Computed values

| Formula | Space group | Method | Result | measured |
|---|---|---|---|---|
| As2 Cr1 O7 | P-1 | r²SCAN | crystal density 3.91 g/cm3; formation energy with respect to competing phases 18 meV per atom; energy of cohesion 4.40 eV atom⁻¹ | - |
| C8 K5 N8 Nb1 | P31m | r²SCAN | crystal density 1.77 g/cm3; energy of cohesion 5.14 eV atom⁻¹ | - |
| Mn2TiVO6 (manganese titanium vanadium oxide) | P1 | r2SCAN+U | crystal density 4.70 g/cm3 | - |
| alpha-Zr2N2S | - | r2SCAN+rVV10 | crystal density 5.56 g/cm3; formation energy with respect to competing phases 11 meV per atom; energy of cohesion 6.95 eV atom⁻¹ | - |
| TmCoIrB2 (thulium cobalt iridium boride) | Fdd2 | GGA-PBE | crystal density 11.17 g/cm3; total density of states (TDOS) at EF 0.45 per eV per atom | - |
| KVO(PO4) | Pna21 | r2SCAN+U | crystal density 3.13 g/cm3; formation energy with respect to competing phases -34 meV per atom | - |
| zinc-blende beryllium telluride | - | r²SCAN | crystal density 4.99 g/cm3; formation energy with respect to competing phases -465 meV per atom | density = 5.09 g/cm³ |
| PtI3Br | Cc | r2SCAN+rVV10 | crystal density 6.40 g/cm3; energy of cohesion 2.58 eV atom⁻¹ | - |
| LiRhPdAs (lithium rhodium palladium arsenide) | P4/nmm | r²SCAN | crystal density 8.92 g/cm3; energy of cohesion 4.04 eV atom⁻¹; total density of states (TDOS) at EF 0.25 per eV per atom | - |
| Li8SnB (lithium tin boride) | R-3m | GGA-PBE | crystal density 1.84 g/cm3; energy of cohesion 2.34 eV atom⁻¹; total density of states (TDOS) at EF 0.29 per eV per atom | - |
| Ag4 O7 P2 | P1 | r²SCAN | crystal density 5.46 g/cm3; energy of cohesion 4.33 eV atom⁻¹ | Ag4 O7 P2 (phase not stated): density = 5.306 g/cm³ (280.7 K) |
| Zr2Sb (zirconium antimonide) | I4/mmm | GGA-PBE | crystal density 7.40 g/cm3; energy of cohesion 5.68 eV atom⁻¹; total density of states (TDOS) at EF 0.82 per eV per atom | - |